DFT results

| compound | case | functional | remark | ΔE of dissociation at 0 K [eV] |
|---|---|---|---|---|
| rearranged SrI<sub>2</sub>⁺ → SrI⁺ + I (gas phase) | - | ωB97M-V//ωB97X-D3(BJ) | not checked against measurements | 1.02 |
| the gas-phase dissociation TeH(OMe)⁻ → Te(OMe)⁻ + H | - | ωB97M-V//ωB97X-D3(BJ) | not checked against measurements | 1.46 |
| gas-phase dissociation GaMe2(OSiMe3)⁺ → GaMe2⁺ + OSiMe3 | - | ωB97M-V//ωB97X-D3(BJ) | not checked against measurements | 2.02 |
| gas-phase reaction Cu(NH<sub>2</sub>)⁻ → Cu⁻ + NH<sub>2</sub> | - | ωB97M-V//ωB97X-D3(BJ) | not checked against measurements | 2.11 |
| gas-phase dissociation Ga(NMe3)⁺ → Ga + NMe3⁺ | - | ωB97M-V//ωB97X-D3(BJ) | not checked against measurements | 3.50 |
| gas-phase unimolecular decomposition of the CHF<sub>2</sub>Cl cation to CF<sub>2</sub>Cl + H⁺ | - | ωB97M-V//ωB97X-D3(BJ) | not checked against measurements; may be wrong, to judge by measurements | 5.89 |
| I⁻ + SiBrI<sub>2</sub> dissociation channel of isolated SiBrI<sub>3</sub>⁻ | - | ωB97M-V//ωB97X-D3(BJ) | not checked against measurements | 1.62 |
| gas-phase dissociation AcOtBu⁺ → (CH3)3COC(O)CH2⁺ (rearranged) + H | parent molecule: tert-butyl acetate | ωB97M-V//ωB97X-D3(BJ) | not checked against measurements | 2.48 |